{"formula": "α-cristobalite SiO2(101) with 4.9 single silanols per nm²", "case": "C atom (in C5CrO5; bonded to O and Cr; C-O 1.15 Å, C-Cr 1.83 Å) of the adsorbed product of the step Cr(CO)6 → Cr(CO)5* + CO, coverage 0.61 per nm²", "xc": "PBEsol ΔSCF on r²SCAN+rVV10 geometries", "remark": "not checked against measurements; the product may have lower forms; less sure, as electrons probably drifted into a level that the hole pulls down", "C 1s core-level shift with respect to the C atom bound to O and Cr in gaseous Cr(CO)₆ [eV]": -1.59}
{"formula": "m-HfO₂", "case": "Nb–Ba defect pair (Nb_{Hf}–Ba_{Hf}), charge 0, spin 1/2, about C1 symmetry, nucleus: Ba with 8 O at 2.41 to 3.27 Å, part of the defect, 4.42 Å from the atom with the most spin", "xc": "PBEsol on HSE06 geometries", "remark": "this charge is never the stable one", "¹³⁷Ba quadrupole coupling constant CQ [MHz]": -113, "local spin population from Voronoi analysis [electrons]": 0.027}